First-principles data

When Fe3CoIn4 (P4/mmm) is calculated with PBEsol+DMFT, the largest lasting moment of a d shell in the paramagnet is 1.579 μB, the largest instantaneous moment of a d shell is 2.182 μB and the mass enhancement of the quasiparticles is 3.259.
We ran PBEsol+DMFT on PtCoMgSi2 (C2/m) (1 + 1 superlattice) and found that its largest lasting moment of a d shell in the paramagnet is 0.185 μB, its largest instantaneous moment of a d shell is 1.326 μB and its mass enhancement of the quasiparticles is 1.260.
When Cr2V (I4/mmm) is calculated with PBEsol+DMFT, the largest lasting moment of a d shell in the paramagnet is 0.100 μB, the largest instantaneous moment of a d shell is 1.933 μB and the mass enhancement of the quasiparticles is 1.207.
We ran PBEsol+DMFT on GaMnB (C2/m) and found that its largest lasting moment of a d shell in the paramagnet is 0.257 μB, its largest instantaneous moment of a d shell is 1.908 μB and its mass enhancement of the quasiparticles is 1.384.
We ran PBEsol+DMFT on VHfW2S8 (Pmm2) (1 + 1 superlattice) and found that its largest lasting moment of a d shell in the paramagnet is 0.302 μB, its largest instantaneous moment of a d shell is 1.811 μB and its mass enhancement of the quasiparticles is 1.114.
We ran PBEsol+DMFT on VHfS4 (P-3m1) and found that its largest lasting moment of a d shell in the paramagnet is 0.887 μB, its largest instantaneous moment of a d shell is 1.910 μB and its mass enhancement of the quasiparticles is 1.800.
We ran PBEsol+DMFT on NbSeS (C2/m) and found that its largest lasting moment of a d shell in the paramagnet is 0.160 μB, its largest instantaneous moment of a d shell is 1.694 μB and its mass enhancement of the quasiparticles is 1.118.
When ordered MnCoPtAl0.5Ga0.5 (Pmn21) (2 + 2 superlattice) is calculated with PBEsol+DMFT, the largest lasting moment of a d shell in the paramagnet is 3.672 μB and the largest instantaneous moment of a d shell is 3.809 μB.
When Ru4Cu (C2/m) is calculated with PBEsol+DMFT, the largest lasting moment of a d shell in the paramagnet is 0.153 μB, the largest instantaneous moment of a d shell is 1.599 μB and the mass enhancement of the quasiparticles is 1.228.
We ran PBEsol+DMFT on In2Ru (P4/mmm) and found that its largest lasting moment of a d shell in the paramagnet is 0.088 μB, its largest instantaneous moment of a d shell is 1.455 μB and its mass enhancement of the quasiparticles is 1.140.
When FeAlAgCuS4 (P2) (2 + 2 superlattice) is calculated with PBEsol+DMFT (remark: not the ground state), the largest lasting moment of a d shell in the paramagnet is 3.304 μB and the largest instantaneous moment of a d shell is 3.400 μB.
We ran PBEsol+DMFT on Ti2CO (P4/mmm) and found that its largest lasting moment of a d shell in the paramagnet is 0.160 μB, its largest instantaneous moment of a d shell is 1.513 μB and its mass enhancement of the quasiparticles is 1.240.